compound; case; functional; remark; domain wall width w_shear (FK model) [nm]
a bilayer of WSSe (S-W-Se from the bottom) on WSSe (Se-W-S from the bottom) sliding from AbA BcB to AbA CaC stacking; under a vertical pressure of 1 GPa, sites lettered from the bottom, anions in capitals; rev-vdW-DF2; "the same calculation in r2SCAN+rVV10 missed its lab check; sensitive to the choice of valence shells"; 3.44
a bilayer of GaSe-type Ga2SeTe (Se-Ga-Ga-Te from the bottom) on GaSe-type Ga2SeTe (Te-Ga-Ga-Se from the bottom) sliding from AbbA BccB to AbbA CaaC stacking; sites lettered from the bottom, anions in capitals; DFT-LDA; the same calculation in r2SCAN+rVV10 missed its lab check; 3.73